Computed values

r²SCAN+rVV10 gives BaNiGe2 (R-3m) a DOS near E_F (about ±0.2 eV) of 0.399 states/eV per atom and a ⟨v_F⟩ of 5.552 10⁵ m/s.
DFT (PBEsol) predicts that an Y-on-Sr substitution in SrZnSb2 (P4/nmm) (1 in every 8 substituted) has a ΔE_sub of 0.00 eV.
HSE06 hybrid DFT gives the (10-11) face of Ni4Zn (R-3m) (film 6.5 angstroms in thickness) a computed band gap of 0.00 eV.
r2SCAN meta-GGA gives a neutral Ru monovacancy in Mo2RuAl5 (P4/mmm) (supercell of 32 atoms) an average outward displacement of the defect's nearest neighbors of -0.034 Å and a maximum change in position of a host atom of 0.114 Å.
r²SCAN+D3(BJ) gives a neutral Zn-on-Ir antisite (next to 4 Ir, 6 Ti and 2 Zn) in Ti5Ir6Zn (C2/m) (24-atom cell, from the pure elements) a formation energy of 1.45 eV.
r²SCAN+rVV10 predicts that Pt substituting for Si in SiS2 (P21/c) (1 in 12) (remark: doubtful: it includes the strain energy of another functional's geometry) has a ΔE_sub of 3.39 eV.
r2SCAN meta-GGA gives Cu substituting for Ni (site 2 of 3) in PtNi3Ge4 (Pm) (8.33% Cu) a DOS near E_F (about ±0.4 eV) of 0.327 states/eV per atom.
DFT (PBEsol) predicts that the (010) face of InGa2P2Sb (Imm2) (film 6.2 angstroms in thickness) has a specific surface energy of 0.67 J/m^2.